Task: estimate the r2SCAN+rVV10 result for a bilayer of GaSe-type GaInSe2 (Se-Ga-In-Se from the bottom) on GaSe-type GaInSe2 (Se-In-Ga-Se from the bottom) with its upper layer shifted 1/6 of the cell's long diagonal from AbbA AbbA stacking (sites lettered from the bottom, anions in capitals, AbbA BccB is at 1/3) (remark: not checked against measurements).
Answer: energy relative to AbbA BccB stacking 50.48 meV per unit cell, interlayer spacing between the facing atomic planes 3.650 Å and electrostatic potential step (vacuum above minus below) -2.7 mV

Task: estimate the hybrid DFT (HSE06) result for fluorine interstitial defect in a-Ga-Zn-O, Ga/Zn = 2/1 (Fermi energy at EC, chemical potential set by ½F2) (remark: a learned potential made the glass; not checked against measurements).
Answer: standard deviation over sites of the formation energy (charge -1) 0.32 eV

Q: What does HISS give for near-interface V_Ge in a SiO2/Si0.75Ge0.25(001) stack (Si0.75Ge0.25 strained to the Si lattice) (2.1 Å from interface 1 on the Si0.75Ge0.25 side, at a site with 1 Ge and 3 Si nearest neighbours) (remark: one site in one model; one charge is only metastable; the defect moves or rebonds away from this site; includes a wider rearrangement of the stack; its rebonding leaves an atom further out short of a bond; not converged with the cell's size; the same calculation in HSE06 missed its lab check)?
A: The transition level above valence band of Si0.75Ge0.25 (+2/+1) is -0.38 eV.

Task: estimate the PBEsol on HSE06 geometries result for Mo on Al's site in wurtzite AlN (space group P63mc) (charge +1, spin 1, about C3v symmetry, nucleus: Mo with 4 N at 1.96 to 2.06 Å, part of the defect and with the most spin) (remark: not checked against measurements).
Answer: quadrupole coupling eQVzz/h of ⁹⁵Mo -0.02 MHz

Task: estimate the r2SCAN+rVV10 result for a C atom (in CH3; bonded to 3 H, and to Ge of the surface) of reacted GaMe3 (split into C2H6ClGa (with Cl from the slab, on Cl) and CH3 (on Ge)) on Si0.5Ge0.5(100)-(2×1), with one Cl on each dimer atom (coverage 0.82 per nm²) (remark: one random arrangement of the alloy; other products may be lower).
Answer: bond length C-H 1.09 Å, bond length C-Ge (to the surface) 1.96 Å and height above the adsorbate-free surface's top heavy atom -0.1 Å

Task: estimate the ωB97M-V//r2SCAN+rVV10 result for the reaction Al* + 3 F* + 2 NH3(g) → AlF(NH2)2(g) + 2 HF(g) at the added Al atom (originally bonded to 5 F) on α-AlF3(01-12) with a single AlF3 ad-unit (cell area 1.92 nm²) (remark: r2SCAN+rVV10 missed its lab check on which materials etch).
Answer: overall reaction energy per atom removed 5.13 eV

Task: estimate the hybrid DFT (HSE06) result for an O atom (bonded to 2 Si at 1.60 to 1.68 Å with an angle of 146°; 2.5 Å from the defect's centre; at the Si/SiO2 interface at the channel's upper face) at interstitial H (charge +1; 0.9 Å into the Si from the Si/SiO2 interface at the channel's upper face) in a stack of ZrO2/SiO2 on Si(001) (remark: one small model of the interface).
Answer: intrinsic-atomic-orbital (IAO) charge of O (ground state) -0.88 e

Task: estimate the r2SCAN on r2SCAN+rVV10 geometries result for a C atom (in C9H21O3Ti; bonded to H, O and 2 C; C-O 1.43 Å, C-C 1.52 Å) of the adsorbed product of the step O-H* + Ti(OiPr)4 → O-Ti(OiPr)3* + iPrOH on (0001) face of wurtzite-structure ZnO after hydroxylation, carrying 5.6 OH bridges per nm² (areal coverage of 0.92 per square nanometer) (remark: the slab has an unscreened polarization field; the product may have lower forms).
Answer: Bader charge of C (ground state) 0.57 e, Bader charge of C (with the core hole, counting its charge) -0.54 e and adsorbate's gain of Bader electrons with the core hole (which overstates the charge transfer) 0.16